Co9AgCu2 (space group P-1) (-1% biaxial strain in the (001) plane) was studied in PBEsol, where its longest Ag–X distance (X = first-shell neighbor) equals 2.578 Å and its strain perpendicular to the (001) plane equals 1.162 %.
Within PBEsol, Cu2In3Si2 (space group C2/m, no. 12) is found to have a formation enthalpy of 0.19 eV per atom.